Computed values

r2SCAN+U predicts that manganese iron fluoride (MnFeF5) (Cmme) has a V/N of 13.5 A^3/atom.
r2SCAN+rVV10 predicts that indium gallium sulfide (InGaS) (P3m1) has a V/N of 25.0 A^3/atom.
DFT (r2SCAN) gives ReIr2 intermetallic (I41/amd) a V/N of 14.3 A^3/atom.
DFT (r2SCAN) gives calcium copper nitride (Ca2Cu5N3) (Pmm2) a V/N of 13.2 A^3/atom.